Simulation summary

compound, symmetry, system, theory, remark, surface energy [J/m²]
strontium dioxide (SrO2), No. 1, (01-4)-oriented surface, DFT (r2SCAN), may be polar, 0.5